Computed values

r²SCAN run on Al3Ti (I4/mmm, No. 139), unsupported nanowire of diameter 0.61 nm with its axis along [001], made, D022 structure, 16 atoms per repeat, as Al12Ti4 (remark: this method missed its lab check on elements' work functions; partly reconstructed from the ideal cut; magnetic here, unlike the bulk, perhaps spuriously) finished: work function = 4.26 eV
rev-vdW-DF2 run on an adlayer of atomic Cl on Ni-terminated δ-Ni2Si(100) (axes b < a < c), 1.05 nm² cell finished: electron work function at a surface coverage of 5.7 nm⁻² = 5.86 eV, mean net charge per adsorbate from Bader analysis, coverage 5.7 per nm² = -0.49 e, electron work function at a surface coverage of 7.6 nm⁻² = 5.88 eV, mean net charge per adsorbate from Bader analysis, coverage 7.6 per nm² = -0.51 e, electron work function at a surface coverage of 8.6 nm⁻² = 5.82 eV, mean net charge per adsorbate from Bader analysis, coverage 8.6 per nm² = -0.52 e